1. B2BaBe2F2MgO6 (space group P-3, #147): PET-OMat-S (machine-learned potential) volume 10.5 Å3/atom
2. In2PbPd8Sb4Sn (space group Cmmm, #65): SevenNet-l3i5 (machine-learned potential) (remark: without LO-TO splitting) highest optical phonon frequency at Γ 191 1/cm
3. AgCl6CoCs2 (space group P-3m1, #164): LDA (remark: doubtful) m_e* 1.56 m_e
4. HfO5W (space group Pm, #6), +2% (001) biaxial strain: PBEsol theoretical min. direct gap 1.562 eV
5. CoCuFeGeSn (space group Pmma, #51), all spins aligned parallel: HSE06 maximum local spin moment 2.740 Bohr magnetons
6. BaFSbSe2 (space group P21/c, #14): optB88-vdW theoretical min. direct gap 1.413 eV
7. Ca2MgNi4Ga3 (space group P-4m2), on the lattice of Ca2MgNi4Al3: PBEsol mean density of states in a window of roughly ±0.2 eV centred on E_F 0.607 states/eV per atom
8. CoPtRu6Si8 (space group Pm, #6): MACE-MPA-0 (machine-learned potential) (remark: without LO-TO splitting) highest optical phonon frequency at Γ 405 1/cm